DFT results

| crystal | space group | case | theory | remark | net spin moment [μB per atom] |
|---|---|---|---|---|---|
| FePt2Mn | C2/m | - | HSE06 | doubtful: the cell isn't fully relaxed | 2.13 |
| Sr2Fe3O5 | Cmmm | lattice fixed to that of Sr2Cu3O5 | r²SCAN+rVV10 | - | 1.08 |
| Cs2PuCl6 (cesium hexachloroplutonate(IV)) | P-3m1 | - | HISS | - | 0.44 |
| MnGe2I6 | C2/m | - | HSE06 | - | 0.56 |
| BaMn2Bi2 | I4/mmm | at 0.5 GPa | HSE06 | - | 0.00 |
| Cu2TiSnO6 | Pmm2 | - | LDA+U | not the ground state | 0.20 |
| HfMnRuRh | F-43m | - | SCAN | - | 1.10 |
| InMnVBr6 | P312 | - | PBEsol | - | 0.78 |